Computed values

formula, space group, system, functional, remark, result
Mn2IrCu, "Pmmm, No. 47", uniaxial strain ε = +2.4% along [100], PBE, -, total magnetic moment per atom 0.00 μ_B/atom
TaSi6C5Ge2, R3m, -, SevenNet-0 (machine-learned potential), doubtful: it includes the strain energy of another functional's geometry, formation energy per atom 0.03 eV atom⁻¹